DFT results

compound; functional; result
In0.375Al0.4375Ga0.1875P/GaAs heterojunction on GaAs(110); HSE06 + spin-orbit coupling; "electron barrier from the first layer into the second -0.175 eV; hole barrier from the first layer into the second -0.686 eV; calculated first layer's gap 2.165 eV; calculated second layer's gap 1.304 eV"
Cr(110) on MgF2(110) (rutile structure); r2SCAN+rVV10 with HSE06 band edges; electron barrier 2.75 eV
AlN(10-10) covered by hexagonal Si3N4(11-20); r2SCAN+rVV10; "work of separation 1.78 J/m²; shortest distance across 1.60 Å; interface dipole 2.76 eV"
GaP(110) covered by AlF3(10-14); r2SCAN+rVV10; "work of separation 0.66 J/m²; shortest distance across 2.06 Å; interface dipole 1.31 eV"